{"compound": "GaN(0001) under −1.5% lateral strain with an adlayer of hydrogen outside the reaction site", "system": "reaction NH3(g) + CH3* → NH2* + CH4(g) (exchange with a surface group; the molecule's H atom bonds to the surface group's C atom, and the rest of the molecule stays on the surface) at a surface Ga atom, H coverage of 3/4 monolayer, adjacent Ga-H group, surface supercell of 1.02 nm²", "method": "r2SCAN+rVV10", "remark": "not checked against measurements", "E_a from the adsorbed state [eV]": 1.50, "TS energy vs. separated reactants [eV]": -0.47, "reverse barrier from the adsorbed products [eV]": 0.21}
{"compound": "a-Si3N4 slab carrying 4.3 F and 4.3 NH per nm² of surface", "system": "etch step (*N)SiF3 + CF4(g) → *N(CF3) + SiF4(g) (CF4 breaking the last Si-N back bond; once the site has reacted with 2 HF), initial d(Si-F) = 1.57, 1.58, 1.58 Å and d(Si-N) = 1.67 Å at the reacting Si, 1.67 Å bond broken, cell area 1.16 nm²", "method": "r2SCAN+rVV10", "remark": "this method missed its lab check on barriers; a structure isn't fully relaxed; its edge-sharing tetrahedra may be unusually reactive; one patch of a glass that a learned potential made; one site of one small amorphous model; the surface is metastable, as it has a lower form", "E_a (from the adsorbed state) [eV]": 3.52, "E_TS (relative to separated reactants) [eV]": 3.16, "reverse barrier from the adsorbed products [eV]": 4.11, "max(E_later − E_earlier) over all pairs of states on the reaction pathway, desorption included [eV]": 3.52}
{"compound": "otherwise clean silicon (001)-(2×1) surface", "system": "reaction NH2* → NH* + H* (decomposition of an adsorbed fragment; the group's H moves to a surface Si atom that is two bonds from its site, and its N atom bonds to a surface Si atom that is bonded to its site) at the two atoms of one dimer (Si-NH2 and Si-H), 2.36 nm² simulation cell", "method": "r2SCAN+rVV10", "remark": "this method missed its lab check on barriers; a spin crossing wasn't calculated; its electronic state is in doubt", "activation energy [eV]": 2.12, "reverse barrier height E_b,rev [eV]": 1.61}
{"compound": "OH-terminated α-cristobalite SiO2(101) with 4.9 OH nm⁻² as single silanols", "system": "reaction Ge-O-H* + LaCp3 → Ge-O-La(C5H5)2* + CpH (next cycle's ligand exchange; following O-H* + GeCl4 → O-GeCl3* + HCl and then O-GeCl3* + H2O → O-GeCl2(OH)* + HCl and then O-GeCl2(OH)* + H2O → O-GeCl(OH)2* + HCl and then O-GeCl(OH)2* + H2O → O-Ge(OH)3* + HCl; the grafted Ge is bonded to one O of the surface), computational cell spanning 1.63 nm^2", "method": "HSE06-D3(BJ)//r2SCAN+rVV10", "remark": "r2SCAN+rVV10 missed its lab check on barriers", "activation energy E_a measured from the adsorbed state [eV]": 0.69, "energy of the transition state with respect to the infinitely separated reactants [eV]": -0.80, "reverse barrier from the adsorbed products [eV]": 0.44, "overall barrier E_b (biggest climb from any state to a downstream state, up to and including desorption) [eV]": 0.95}
{"compound": "zb-ZnS(110), bare", "system": "etch step (*F)(*S)(*SH)ZnF → the surface without it + ZnF2(g) (ZnF2 leaving; once the site has reacted with 2 HF), in-plane supercell area: 1.22 nm2", "method": "r2SCAN+rVV10", "remark": "not checked against measurements; no saddle was found", "activation energy [eV]": 1.67}
{"compound": "clean Si(001)-(2×1) surface, ε_xx = ε_yy = −1.5%", "system": "reaction N (adatom) + Si (top layer) → N (top layer) + Si (adatom) (an adatom's exchange into the top layer), 2.29 nm² simulation cell", "method": "rev-vdW-DF2//r2SCAN+rVV10", "remark": "not checked against measurements; may be too high, as neighbouring dimers tilt alike at a saddle", "energy barrier from a local minimum to a saddle point, largest along the path [eV]": 0.82, "back-reaction barrier (largest minimum-to-saddle climb) [eV]": 0.49}
{"compound": "amorphous Hf2Si2O5N2", "system": "reaction Si-O + NH3 → Si-NH2 + H-O of one molecule with one Si-O bond, at one 1.59 Å bond picked for a low transition state, with the attacked Si bonded to 3 O and 1 N, and the leaving O to 1 Si and 1 Hf at an angle of 132° to the bond", "method": "rev-vdW-DF2 on r2SCAN+rVV10 geometries", "remark": "barely checked against measurements; a learned potential made the glass; other bonds change too; probably about 0.2 eV too low, to judge by coupled cluster on molecules; the search is unsure in glasses with a metal; the highest of 3 saddles; includes the molecule's move from another atom, where it may react more easily", "transition-state energy above the molecule's lowest state beside the bond [eV]": 1.77}
{"compound": "otherwise clean Ge(001)-2×1", "system": "reaction H* + Br* → HBr(g) (recombinative desorption) at the two atoms of one dimer (Ge-H and Sn-Br), 2.56 nm² cell", "method": "r2SCAN+rVV10", "remark": "this method missed its lab check on barriers; a lower path may exist; other bonds change too; the saddle covers only part of the step; the saddle may be that of another motion", "activation energy [eV]": 1.97, "activation energy of the reverse reaction starting from an intermediate [eV]": 1.96, "max(E_j − E_i) over all states i and later states j of the reaction path, including the desorbed state [eV]": 2.00}
{"compound": "glassy LaAlO3", "system": "reaction Al-O + H2 → Al-H + H-O of one molecule with one Al-O bond, at the bond giving the lowest saddle point located", "method": "r2SCAN+rVV10", "remark": "barely checked against measurements; a learned potential made the glass; probably about 0.2 eV too low, to judge by coupled cluster on molecules; the search is unsure in glasses with a metal; the molecule may have easier ways to react; the attacked bond doesn't fully break", "transition-state energy above the molecule's lowest state beside the bond [eV]": 0.91}
{"compound": "amorphous Si2N2O with NH2, OH and NH surface densities of 1.7, 3.4 and 3.4 nm⁻², respectively", "system": "etch step (*NH)2(*O)Si(OH) + HF(g) → (*NH)2SiF(OH) + *OH (HF breaking the Si-O back bond, with a neighbouring group of the surface as the proton's relay), Si site, starting coordination 2 O (1.62, 1.66 Å) + 2 N (1.70, 1.73 Å), rupture of the 1.66 Å bond, lateral cell area 1.18 nm²", "method": "RPBE//r2SCAN+rVV10", "remark": "r2SCAN+rVV10 missed its lab check on barriers; a higher saddle may lie on the way; its edge-sharing tetrahedra may be unusually reactive; one patch of a glass that a learned potential made; one site of one small amorphous model; the saddle covers only a later part of the step; the surface is metastable, as it has a lower form", "E_a (from the adsorbed state) [eV]": 2.50}
{"compound": "clean InP (001) 2×4 mixed-dimer structure", "system": "reaction GeH4(g) → GeH3* + H* (dissociative adsorption; GeH3 goes to the In atom and H to the P atom) at the two atoms of one dimer (bare In and bare P), computational cell spanning 2.77 nm^2", "method": "RPBE//r2SCAN+rVV10", "remark": "r2SCAN+rVV10 missed its lab check on barriers", "activation energy E_a measured from the adsorbed state [eV]": 0.84, "energy of the transition state with respect to the infinitely separated reactants [eV]": 0.96, "energy barrier in the reverse direction [eV]": 1.50, "overall reaction barrier, taken as the largest uphill energy difference from any earlier to any later state [eV]": 0.96}
{"compound": "fluorinated monoclinic ZrO2(-111), with 18.0 F per nm²", "system": "ligand transfer F* + TiCl4 → Cl* + TiFCl3, which hands Cl to a top Zr atom (originally bonded to 5 F and 3 O; already with 2 Cl in place of as many F), 1.33 nm² cell", "method": "rev-vdW-DF2//r2SCAN+rVV10", "remark": "r2SCAN+rVV10 missed its lab check on barriers; a ligand has nearly transferred in the adsorbed state; a lower path may exist; other bonds change too; the products lie above the transition state; the saddle covers only part of the step; the starting surface has a lower form; the surface is metastable, as it has a lower form", "E_a from the adsorbed state [eV]": 0.35}
{"compound": "otherwise adsorbate-free InN(11-20) surface", "system": "reaction NH2* → NH* + H* (decomposition of an adsorbed fragment; the group's H moves to a surface N atom that is three or more bonds from its site, and its N atom bonds to a surface In atom that is two bonds from its site) at two bonded surface atoms (In-NH2 and N-H), 1.40 nm² simulation cell", "method": "HSE06-D3(BJ)//r2SCAN+rVV10", "remark": "r2SCAN+rVV10 missed its lab check on barriers", "activation energy [eV]": 1.11, "reverse barrier height E_b,rev [eV]": 0.24}
{"compound": "Ge(110) surface with all other surface sites capped by H", "system": "reaction Si2Cl6(g) → Si2Cl5* + Cl* (dissociative adsorption) at two bonded surface atoms (bare Ge and bare Ge), 1.36 nm² simulation cell", "method": "HSE06-D3(BJ)//r2SCAN+rVV10 with a ωB97M-V cluster correction", "remark": "r2SCAN+rVV10 missed its lab check on barriers", "E_a from the adsorbed state [eV]": 0.58, "TS energy vs. separated reactants [eV]": -0.03, "reverse barrier height E_b,rev [eV]": 1.63, "energetic span of the reaction path (largest rise from any state to a later one) [eV]": 0.58}
{"compound": "clean β2(2×4)-reconstructed InAs(001)", "system": "reaction Si2H6(g) → SiH3* + SiH3* (dissociative adsorption) at the two atoms of one dimer (bare As and bare As), dimer of the uppermost layer, lateral cell area of 2.96 nm²", "method": "RPBE//r2SCAN+rVV10", "remark": "r2SCAN+rVV10 missed its lab check on barriers", "E_a from the adsorbed state [eV]": 1.53, "TS energy vs. separated reactants [eV]": 1.79, "reverse barrier height E_b,rev [eV]": 0.93, "energetic span of the reaction path (largest rise from any state to a later one) [eV]": 1.79}
{"compound": "fluorinated β-Ga2O3(010) with 11.6 F/nm²", "system": "ligand transfer F* + B(NMe2)3 → NMe2* + BF(NMe2)2, which hands NMe2 to a top Ga atom (originally bonded to 3 F and 2 O), in-plane supercell area: 1.37 nm2", "method": "rev-vdW-DF2//r2SCAN+rVV10", "remark": "r2SCAN+rVV10 missed its lab check on barriers; a lower path may exist; the surface is metastable, as it has a lower form", "E_a from the adsorbed state [eV]": 0.86, "E_TS relative to the separated reactants [eV]": -0.19, "reverse barrier from the adsorbed products [eV]": 1.43}
{"compound": "pristine bixbyite In2O3(111) surface", "system": "ligand transfer O* + POCl3 → O-POCl2* + Cl*, which hands Cl to a top In atom (originally bonded to 5 O), in-plane supercell area: 1.78 nm2", "method": "rev-vdW-DF2//r2SCAN+rVV10", "remark": "not checked against measurements; the ligand ends on another atom", "barrier height measured from the initial state of the reaction path [eV]": 0.34, "E_TS relative to the separated reactants [eV]": -0.52, "transition-state energy relative to the final state, E_TS − E_FS [eV]": 2.05, "effective barrier, defined as the largest rise from any state to a later state [eV]": 0.34}
{"compound": "bare wz-ZnO(10-10) surface", "system": "reaction InMe3 → InMe2* + Me* (dissociative adsorption), 1.34 nm² simulation cell", "method": "ωB97M-V//r2SCAN+rVV10", "remark": "r2SCAN+rVV10 missed its lab check on barriers; a lower path may exist", "E_a from the adsorbed state [eV]": 0.68, "TS energy vs. separated reactants [eV]": -1.17, "reverse barrier height E_b,rev [eV]": 0.82}
{"compound": "bare Ni(111) surface", "system": "reaction TiCl4 → TiCl3* + Cl* (dissociative adsorption), 0.83 nm² simulation cell", "method": "r2SCAN+rVV10", "remark": "this method missed its lab check on barriers", "E_a from the adsorbed state [eV]": 0.27, "TS energy vs. separated reactants [eV]": -2.43, "activation energy of the reverse reaction starting from an intermediate [eV]": 0.32, "energetic span of the reaction path (largest rise from any state to a later one) [eV]": 0.27}
{"compound": "glassy TiSi2O6", "system": "reaction Ti-O + NH3 → Ti-NH2 + H-O of one molecule with one Ti-O bond, one bond chosen as representative, 1.93 Å long, coordination 5 O at the attacked Ti and 3 Ti at the leaving O, angles to the bond at that O 92° and 128°", "method": "rev-vdW-DF2 on r2SCAN+rVV10 geometries", "remark": "barely checked against measurements; a learned potential made the glass; other bonds change too; probably about 0.2 eV too low, to judge by coupled cluster on molecules; the search is unsure in glasses with a metal; includes the molecule's move from another atom, where it may react more easily", "transition-state energy above the molecule's lowest state beside the bond [eV]": 2.14}
{"compound": "uncovered AlN(10-10) surface", "system": "reaction SiH3(NiPr2) → SiH3* + NiPr2* (dissociative adsorption), 0.93 nm² simulation cell", "method": "r2SCAN+rVV10", "remark": "this method missed its lab check on barriers; a barrierless path may exist; a lower path may exist", "E_a from the adsorbed state [eV]": 0.54, "TS energy vs. separated reactants [eV]": -1.09, "reverse barrier height E_b,rev [eV]": 1.15, "energetic span of the reaction path (largest rise from any state to a later one) [eV]": 0.54}
{"compound": "hydroxylated hexagonal La2O3(0001) surface with 10.0 OH/nm²", "system": "reaction O-H* + O-AlCl2* → (O)2AlCl* + HCl (later ligand exchange; following O-H* + AlCl3 → O-AlCl2* + HCl; the grafted Al is bonded to one O and one OH of the surface), 1.20 nm² simulation cell", "method": "rev-vdW-DF2//r2SCAN+rVV10", "remark": "r2SCAN+rVV10 missed its lab check on barriers; the initial surface has a lower form; the products lie above the transition state; the saddle covers only part of the step", "activation energy [eV]": 0.26}
{"compound": "hydroxylated anatase TiO2(001) (4.7 terminal OH nm⁻²)", "system": "reaction OH* + MeOH → OMe* + H2O (surface group's replacement), 1.28 nm² simulation cell", "method": "ωB97M-V//r2SCAN+rVV10", "remark": "not checked against measurements", "E_a from the adsorbed state [eV]": 0.45, "TS energy vs. separated reactants [eV]": -0.27, "reverse barrier from the adsorbed products [eV]": 0.29, "max(E_j − E_i) over all states i and later states j of the reaction path, including the desorbed state [eV]": 0.53}
{"compound": "Si0.5Ge0.5(100)-(2×1), with one Cl on each dimer atom", "system": "etch step H(g) → H (on the site's own Si), with the surface's Si-Ge parted (the first reaction of H• near the Si-Ge back bond of (*Ge)(*GeCl)(*Si)SiCl), 1.22 nm² cell", "method": "HSE06-D3(BJ)//r2SCAN+rVV10 with a ωB97M-V cluster correction", "remark": "r2SCAN+rVV10 missed its lab check on barriers; another bond may react more easily; one random arrangement of the alloy; semilocal DFT tends to lower or remove radicals' barriers; the saddle may be that of another motion", "E_a from the adsorbed state [eV]": 0.02, "E_TS relative to the separated reactants [eV]": 0.05, "transition-state energy relative to the final state, E_TS − E_FS [eV]": 1.45, "effective barrier, defined as the largest rise from any state to a later state [eV]": 0.05}
{"compound": "pristine (110) facet of AlAs", "system": "reaction SbH3(g) → SbH2* + H* (dissociative adsorption; SbH2 goes to the Al atom and H to the As atom) at two bonded surface atoms (bare Al and bare As), computational cell spanning 1.36 nm^2", "method": "r2SCAN+rVV10", "remark": "this method missed its lab check on barriers", "activation energy E_a measured from the adsorbed state [eV]": 0.90, "energy of the transition state with respect to the infinitely separated reactants [eV]": 0.12, "energy barrier in the reverse direction [eV]": 0.49}
{"compound": "GaP (001) (2x4 mixed-dimer reconstruction, otherwise clean)", "system": "reaction AsH3(g) + CH3* → AsH2* + CH4(g) (exchange with a surface group; the molecule's H atom bonds to the surface group's C atom, and the rest of the molecule stays on the surface) at a surface Ga atom, adjacent P-H group, surface supercell of 2.36 nm²", "method": "HSE06-D3(BJ)//r2SCAN+rVV10", "remark": "not checked against measurements; the barrier may be largely the molecule's release from another site", "E_a from the adsorbed state [eV]": 1.72, "TS energy vs. separated reactants [eV]": 1.00, "reverse barrier from the adsorbed products [eV]": 1.92}
{"compound": "otherwise H-covered 3C-SiC(001)-2×1", "system": "reaction H2O(g) → OH* + H* (dissociative adsorption) at the two atoms of one dimer (bare Si and bare Si), 1.52 nm² cell", "method": "rev-vdW-DF2//r2SCAN+rVV10", "remark": "r2SCAN+rVV10 missed its lab check on barriers", "E_a from the adsorbed state [eV]": 0.35, "TS energy vs. separated reactants [eV]": -0.76, "reverse barrier height E_b,rev [eV]": 2.85}
{"compound": "hydroxylated monoclinic HfO2(-111) with 2.3 terminal and 2.3 bridging OH/nm²", "system": "reaction O-H* + SiH2(NEt2)2 → O-SiH2(NEt2)* + HNEt2 (first ligand exchange), 1.31 nm² simulation cell", "method": "ωB97M-V//r2SCAN+rVV10", "remark": "r2SCAN+rVV10 missed its lab check on barriers; a barrierless path may exist; a higher saddle may lie on the way; a lower path may exist; the reference surface relaxed to a lower form", "E_a from the adsorbed state [eV]": 0.38}
{"compound": "hydroxyl-terminated α-Al2O3(0001), 15.3 bridging OH per nm²", "system": "reaction O-H* + Fe(iPr-amd)2 → O-Fe(iPr-amd)* + HiPr-amd (first ligand exchange; iPr-amd = N,N'-diisopropylacetamidinato), 1.37 nm² simulation cell", "method": "r2SCAN+rVV10", "remark": "this method missed its lab check on barriers; crowded by its periodic images", "E_a from the adsorbed state [eV]": 0.31, "TS energy vs. separated reactants [eV]": -0.98, "reverse barrier from the adsorbed products [eV]": 0.39}
{"compound": "fluorinated rutile SnO2 (110) facet with 9.3 × 10¹⁴ F atoms/cm²", "system": "ligand transfer F* + HBr → Br* + HF, which hands Br to a top Sn atom (originally bonded to 5 O and 1 F), in-plane supercell area: 1.29 nm2", "method": "rev-vdW-DF2//r2SCAN+rVV10", "remark": "r2SCAN+rVV10 missed its lab check on barriers; sensitive to the slab's thickness", "E_a from the adsorbed state [eV]": 0.83, "E_TS relative to the separated reactants [eV]": 0.50, "reverse barrier from the adsorbed products [eV]": 1.18}
{"compound": "otherwise clean GaAs(110)", "system": "reaction CH3* + H* → CH4(g) (recombinative desorption) at two bonded surface atoms (Ga-CH3 and Sb-H), 1.35 nm² cell", "method": "ωB97M-V//r2SCAN+rVV10", "remark": "r2SCAN+rVV10 missed its lab check on barriers", "activation energy [eV]": 1.52, "reverse barrier from the adsorbed products [eV]": 2.10}
{"compound": "(10-14) MgCl2", "system": "ligand transfer Cl* + Zn(C2H5)2 → C2H5* + ZnCl(C2H5), which hands C2H5 to a top Mg atom (originally bonded to 5 Cl), in-plane supercell area: 1.56 nm2", "method": "r2SCAN+rVV10", "remark": "this method missed its lab check on barriers; a lower path may exist; the saddle may be that of another motion", "E_a from the adsorbed state [eV]": 1.65, "E_TS relative to the separated reactants [eV]": 0.91, "reverse barrier from the adsorbed products [eV]": 0.38}